According to HISS, a Si dangling bond (backed by one Ge, one O and one Si) with added Cl near the interface of SiO2 on Si0.5Ge0.5(001) strained to Si (0.7 Å into the Si0.5Ge0.5 from interface 2) (remark: one site in one model; the site was built around H, so may be tight; a lower structure may be missing; not checked against measurements) has a final-minus-initial energy of the passivation reaction, exchanging atoms with molecular Cl$_2$, at E$_F$ = E$_v$ + E$_g$/2 of Si$_{0.5}$Ge$_{0.5}$ of -1.44 eV and a passivation reaction energy (negative if exothermic) from HCl, releasing 1/2 H$_2$, Fermi level at mid-gap of Si$_{0.5}$Ge$_{0.5}$ of -0.42 eV.
According to HISS, an N vacancy with added Cl near the interface of Si$_3$N$_4$ on the polar faces of Al$_{0.25}$Ga$_{0.75}$N (a-Si$_3$N$_4$, 1.2 Å from interface 1 on metal-polar Al$_{0.25}$Ga$_{0.75}$N(0001)) (remark: one site in one model; not checked against measurements) has a final-minus-initial energy of the passivation reaction, exchanging atoms with molecular Cl$_2$, at E$_F$ = E$_v$ + E$_g$/2 of Al$_{0.25}$Ga$_{0.75}$N of -1.90 eV and a passivation reaction energy (negative if exothermic) from HCl, releasing 1/2 H$_2$, Fermi level at mid-gap of Al$_{0.25}$Ga$_{0.75}$N of -0.88 eV.
According to HISS, O vacancy with added Cl near the amorphous Al$_2$O$_3$/amorphous SiO$_2$ interface (0.6 Å into the a-Al$_2$O$_3$ from interface 1) (remark: one site in one model; a lower structure may be missing; not checked against measurements) has an E$_{reaction}$ (passivation, Cl$_2$ reservoir) at E$_F$ = E$_{midgap}$ of amorphous Al$_2$O$_3$, negative for exothermic of -2.32 eV and a reaction energy of passivation by HCl with release of 1/2 H$_2$, Fermi level at midgap of amorphous Al$_2$O$_3$ (negative = exothermic) of -1.30 eV.
According to HISS, a silicon dangling bond (three carbon neighbors) with added chlorine near the interface between SiO$_2$ and the polar faces of 4H-SiC (model 3) (4H-SiC(0001) Si-face/SiO$_2$, interface no. 1, 0.7 Å on the semiconductor side) (remark: one site in one model; the site was built around H, so may be tight; a lower structure may be missing; its depth differs with its charge; not checked against measurements) has a reaction energy of defect passivation against molecular Cl$_2$, with the Fermi level half the band gap above the 4H-SiC valence band edge (positive if endothermic, negative if exothermic) of -3.23 eV and a passivation reaction energy (negative if exothermic) from HCl, releasing 1/2 H$_2$, Fermi level at mid-gap of 4H-SiC of -2.21 eV.